Task: estimate the HSE result for AuCuS4 (space group P2/c).
Answer: mean distance from Cu to its 4 nearest neighbours 2.353 Å

Task: estimate the r2SCAN+D3(BJ) result for CuCl$_{4}$ (space group C2/m, monoclinic).
Answer: mean distance from Cu to its 4 nearest neighbours 2.248 Å

Task: estimate the GGA-PBEsol result for Sb$_{4}$CuNiC$_{2}$S$_{4}$ (space group Cm, monoclinic).
Answer: mean distance from Cu to its 4 nearest neighbours 2.235 Å and mean distance from Ni to its 4 nearest neighbours 2.150 Å

Task: estimate the r²SCAN result for CuAgIn$_{2}$Sb$_{2}$S$_{8}$ (space group Imm2, orthorhombic).
Answer: mean distance from Cu to its 4 nearest neighbours 2.334 Å

Q: What does HSE give for Cu$_{3}$AgSb$_{4}$S$_{8}$ (space group Pm, monoclinic)?
A: The mean distance from Cu to its 4 nearest neighbours is 2.339 Å and the mean distance from Ag to its 4 nearest neighbours is 2.559 Å.

Task: estimate the r2SCAN+D3(BJ) result for CuAgCl$_{8}$ (space group C2, monoclinic).
Answer: mean distance from Cu to its 4 nearest neighbours 2.230 Å

Q: What does rev-vdW-DF2 give for Cu$_{2}$BiF$_{8}$ (space group C2/m, monoclinic)?
A: The mean distance from Cu to its 4 nearest neighbours is 1.906 Å.

Q: What does r²SCAN give for Cu$_{2}$Al$_{2}$S$_{3}$Te (space group C2, monoclinic)?
A: The mean distance from Cu to its 4 nearest neighbours is 2.386 Å.

Task: estimate the GGA-PBEsol result for CuAg$_{3}$Hg$_{2}$Sn$_{2}$Te$_{8}$ (space group C2, monoclinic).
Answer: mean distance from Cu to its 4 nearest neighbours 2.555 Å and mean distance from Ag to its 4 nearest neighbours 2.721 Å

Task: estimate the r²SCAN result for Mg2Co3CuO6 (space group Pm) (remark: not the ground state).
Answer: mean distance from Cu to its 4 nearest neighbours 2.042 Å and mean distance from Co to its 4 nearest neighbours 2.087 Å

Q: What does r²SCAN give for Y$_{2}$CuAgSe$_{4}$ (space group Pm, monoclinic)?
A: The mean distance from Cu to its 4 nearest neighbours is 2.496 Å and the mean distance from Ag to its 4 nearest neighbours is 2.644 Å.

Q: What does HSE give for Cu$_{3}$AgGa$_{2}$Al$_{2}$Te$_{8}$ (space group C2, monoclinic)?
A: The mean distance from Cu to its 4 nearest neighbours is 2.597 Å and the mean distance from Ag to its 4 nearest neighbours is 2.740 Å.